Calculated properties

At the PBEsol level, a freestanding sheet of titanium disulfide (TiS2) (remark: without LO-TO splitting) shows a highest optical phonon frequency at Γ of 386 cm-1. At the PBE+D3(BJ) level, TaW3S8 (P-6m2) shows an a-axis lattice constant of 3.190 angstrom, a cell parameter along the c axis of 24.12 angstrom, a mass density of 7.723 g/cc and an average nearest-neighbor distance of 2.422 angstrom. At the PBE level, CdSn3S4 (R-3m) (+1.5% uniaxial strain along [0001]) shows a volume per atom of 24.1 Å3/atom. According to PET-OMAD-S (machine-learned potential), BST50 (BaSrTi2O6) (No. 225) (remark: doubtful: the cells may differ in a second way, such as a distortion that only some of them made, so their differences needn't come from the stated change) has a ΔE vs. Pmm2 order of 7.104 meV atom⁻¹. According to PBEsol, PdNiGe (No. 156) (-0.8% biaxial strain in the (0001) plane) (remark: doubtful: it relaxed to a cell whose proportions differ from the given one's by over 8%) has a near-Fermi-level density of states (DOS, window half-width ≈ 0.2 eV) of 0.544 states/eV per atom, an E_strain of 0.072 meV atom⁻¹ and a mean in-plane normal stress in the tension-positive convention of -0.351 GPa. According to PET-OMat-S (machine-learned potential), Zr3MoN4 (No. 65) has a min. optical phonon freq. at Γ (imag. as negative) of -74.71 cm-1. According to PBE, Ni2Cu3 (No. 12) (+1.5% biaxial strain in the (100) plane) has an E_strain of 4.266 meV atom⁻¹ and a mean in-plane normal stress in the tension-positive convention of 3.879 GPa. At the PBE level, Dy2Ni2In (No. 127) shows an a-axis lattice constant of 7.375 angstrom and a cell parameter along the c axis of 3.659 angstrom.